Compound  Space group  Theory  Remark  Formation enthalpy [eV atom⁻¹]
strontium magnesium sulfide SrMgS$_2$  R-3m, #166  PET-OMAD-S+D3(BJ) (machine-learned potential)  -  -2.0
cobalt nickel tin sulfide Co$_3$Ni$_3$Sn$_4$S$_4$  Cm, #8  DFT-LDA  doubtful: it includes the strain energy of another functional's geometry  -0.4
EuYSi4N7  P63mc  PBE+U  -  -1.5
HgScF4  R-3m  DFT (PBEsol)  -  -2.8
Mn2NiAgAl4  Pmmm  PET-OMat-S (machine-learned potential)  -  -0.3
chromium niobium sulfide CrNbS$_4$  Cmmm, #65  DFT (r2SCAN)  doubtful: it includes the strain energy of another functional's geometry  -0.9
MgTa2O6  P42/mnm  DFT (r2SCAN)  doubtful: it includes the strain energy of another functional's geometry  -3.1
RuSnBa₂O₆  Fm3̄m, #225  DFT (r2SCAN)  -  -2.2
Zr$_7$As$_4$O$_8$  P-1, #2  DFT (PBEsol)  -  -2.3
SrPbSi2O6  P4/mmm  DFT (PBE)  -  -2.2
lanthanum palladium arsenide LaPd$_2$As$_2$  I4/mmm, #139  revPBE  -  -0.9
Au-In-Ag compound Au$_3$In$_2$Ag  C2/m, #12  PET-OMat-S (machine-learned potential)  -  -0.1